DFT results

compound  method  remark  thermochemical threshold energy at 0 K [eV]
the gas-phase dissociative electron attachment e⁻ + AlH2Br → AlH2 + Br⁻  PBE0-D3(BJ)//ωB97X-D3(BJ)  not checked against measurements  1.07